Calculations on an O atom (bonded to 3 In and 1 Zn; 3.40 Å from the defect) at interstitial H (charge -1; as a hydroxyl; nearest metals Zn at 2.3 Å, In at 2.5 Å, In at 2.6 Å, In at 3.0 Å and Ga at 3.5 Å) in low-density amorphous InGaZnO4 (5.53 g/cm³) with LAK on r2SCAN geometries (remark: such values missed their lab check; a learned potential made the glass; metals trap two of the electrons, and in HSE06 such forms are almost never as stable as charge +1; includes a lasting rearrangement of the glass) yield a ¹⁷O quadrupolar coupling constant C_Q of -2.24 MHz.